Al5 As1 In2 P6 (space group R3m, rhombohedral); TASK; strong-absorption edge at α = 10 × 10⁴ cm⁻¹: 3.832 eV; reflectivity at 589 nm: 22.11 %; refractive index at 589 nm: 2.775; extinction coefficient k at 589 nm: 0.000; refractive index at 193 nm: 2.317; extinction coefficient k at 193 nm: 2.677
IrCo4NiGa2 (space group R-3m); SevenNet-l3i5 (machine-learned potential); average volume per atom: 12.0 Å³/atom
Bi1 S4 Ta1 (space group P2/m, monoclinic); r2SCAN+D3(BJ)+SOC; average volume per atom: 23.4 Å³/atom
C₆H₄S₄ (space group P2₁/c, monoclinic), under 3 GPa pressure; HSE06+D3(BJ); electron band mass: 1.05 mₑ
Al2 Ba1 In2 O7 (space group P6₃/m, hexagonal), under 4.5 GPa pressure; HSEsol; elastic stiffness c13: 109.5 GPa; elastic stiffness c33: 293.3 GPa; elastic stiffness c44: 65.19 GPa; isotropic Poisson ratio (VRH): 0.322; polycrystalline longitudinal elastic wave velocity vl: 6.783 km/s; transverse elastic wave velocity in the polycrystal: 3.474 km/s
Cd3 S2 Te4 Zn3 (space group P3m1, trigonal); Stillinger-Weber (force field) (remark: without LO-TO splitting); highest-frequency Γ mode without LO–TO splitting: 390 cm^-1
scheelite-type calcium selenate, in the CaMoO₄ lattice; LDA; electron band mass: 0.56 mₑ
SrMg2NiF8 (space group P2/m); PBEsol; average volume per atom: 12.8 Å³/atom